[DFT-PBEsol] uranium platinum germanide (UPtGe) (No. 44), (100)-oriented surface, 6.5 Å film: density of states N(E) averaged over approximately E_F ± 0.2 eV = 2.035 states/eV per atom, spin polarisation in the vicinity of the Fermi level = 76.34 %, highest spin magnetic moment among all atomic sites = 2.151 Bohr magnetons
[DFT-HSE06] NaMg2AlSe4 (I-42m), (100) surface, 12.6 Å film: avg. NN distance r_NN = 2.478 angstrom, z_max − z_min of the slab's atomic positions = 12.29 angstrom, smallest interatomic separation = 2.328 angstrom
[DFT-HSE06] Ra2Sn (Fm-3m), (111) surface, 9.8 Å film: calculated band gap = 0.24 eV
[DFT-HSE06] Sc6Ga2O (Fm-3m): density of states N(E) averaged over approximately E_F ± 0.4 eV = 0.816 states/eV per atom
[r2SCAN+D3(BJ)] SbSeCl (No. 12), two-dimensional crystal, 1 layer: formation enthalpy = -0.56 eV/atom
[DFT-HSE06] rock-salt gallium(II) telluride (No. 225), Pt substitutional on Ga, 1 in 27 (remark: doubtful): density of states N(E) averaged over approximately E_F ± 0.4 eV = 0.367 states/eV per atom
[DFT-r2SCAN] calcium oxide (CaO3) (No. 41): calculated smallest direct gap = 2.898 eV
[DFT-PBEsol] (110) intermetallic MgNb2Ir3 surface (No. 123), 6.2 Å film: density of states N(E) averaged over approximately E_F ± 0.2 eV = 0.739 states/eV per atom
[evGW0@r2SCAN] Ag3AuHg4S4 (P-1): calculated band gap = 1.59 eV
[DFT-PBEsol] zirconium boride (Zr3B4) (No. 71): formation enthalpy = -0.89 eV/atom
[DFT-r2SCAN] intermetallic NiAg11Sn4 (No. 25): density of states N(E) averaged over approximately E_F ± 0.4 eV = 0.324 states/eV per atom
[DFT-PBEsol] beryllium zinc sulfide (BeZnS2) (No. 115), Cl substitutional on S, 1 in 16: substitution energy E_sub = 2.12 eV
[DFT (LDA)] (100) intermetallic FeCo3Pd3 surface (No. 44), 6.6 Å film: density of states N(E) averaged over approximately E_F ± 0.2 eV = 1.126 states/eV per atom, spin polarisation in the vicinity of the Fermi level = -71.66 %, highest spin magnetic moment among all atomic sites = 3.116 Bohr magnetons
[vdW-DF-cx] lithium osmium hydride (Li4OsH6) (No. 167), Rh substitutional on Os, 1 in 4 (remark: doubtful): net μ_spin per cell = 0.379 Bohr magnetons, highest spin magnetic moment among all atomic sites = 0.107 Bohr magnetons
[DFT-r2SCAN] calcium platinum gold oxide (CaPt2AuO6) (No. 12), Cl substitutional on O (3-fold site), 1 in 18: unit-cell edge length a = 7.269 angstrom, b-axis lattice constant = 10.41 angstrom, unit-cell edge length c = 3.393 angstrom, average bond length at the dopant site (3 nearest neighbors) = 2.282 angstrom, ΔV_atom/V_atom = 4.202 %
[optB88-vdW] BaCu4Se3 (Cmcm), neutral Ba vacancy, 32-atom cell, from the pure elements (remark: doubtful: it includes the strain energy of another functional's geometry): E_form = 5.50 eV
[DFT-r2SCAN] hafnium titanium carbide (Hf2Ti3C4) (No. 12): unit-cell edge length a = 10.31 angstrom, b-axis lattice constant = 3.151 angstrom, unit-cell edge length c = 7.702 angstrom
[r2SCAN+rVV10] VCl2I (No. 38): spin polarisation in the vicinity of the Fermi level = 98.18 %, highest spin magnetic moment among all atomic sites = 1.875 Bohr magnetons
[r2SCAN+D3(BJ)] WMoSTe3 (Pm): calculated band gap = 0.75 eV
[BEEF-vdW] potassium scandium ruthenium oxide (KScRu2O6) (No. 44), (100)-oriented surface, 5.6 Å film: calculated band gap = 0.00 eV
[DFT-r2SCAN] intermetallic Ta4VMo, slab cut parallel to the (110) plane, about 9 Å thick, with Ti for the outermost V: calculated band gap = 0.00 eV
[r2SCAN+SOC] Zn2STe (Cm), neutral S-on-Zn antisite (site 2 of 6), 36-atom cell, from the pure elements (remark: doubtful: it includes the strain energy of another functional's geometry): E_form = 2.93 eV
[HISS] (100) Sr2CuO2ClI surface (No. 107), 4.0 Å film (remark: doubtful: it includes the strain energy of another functional's geometry): surface energy σ = 0.64 J/m²
[DFT (LDA)] (110) intermetallic Rh4Pt surface (No. 87), 8.5 Å film (remark: doubtful: it includes the strain energy of another functional's geometry): surface energy σ = 3.14 J/m²